Calculated properties

Crystal & Case & Method & Remark & Result \\
\hline
C-type yttrium oxide & H$_{\mathrm{i}}$-O$_{\mathrm{i}}$ pair, charge state 0, total spin 1/2, approximate point group C1 & DD-PBE0 on HSE06 geometries & this charge is never the stable one & sum of H atomic spin populations 0.00 electrons; sum of O atomic spin populations 1.01 electrons; sum of Y atomic spin populations -0.01 electrons \\
tetragonal strontium titanate & Mg$_{\mathrm{Ti}}$-H$_{\mathrm{i}}$ pair, charge state 0, total spin 1/2, approximate point group C1 & PBEsol on HSE06 geometries & this charge is never the stable one; some of the distortion may be the host's own & sum of H atomic spin populations 0.00 electrons; sum of Mg atomic spin populations 0.00 electrons; sum of O atomic spin populations 1.07 electrons; sum of Sr atomic spin populations -0.01 electrons; sum of Ti atomic spin populations -0.06 electrons \\
zircon (ZrSiO$_{4}$) & H$_{\mathrm{i}}$-H$_{\mathrm{i}}$ pair, charge state -1, total spin 1/2, approximate point group C1 & r2SCAN on HSE06 geometries & this charge is never the stable one & sum of H atomic spin populations 0.10 electrons; sum of O atomic spin populations 0.16 electrons; sum of Si atomic spin populations 0.02 electrons; sum of Zr atomic spin populations 0.72 electrons \\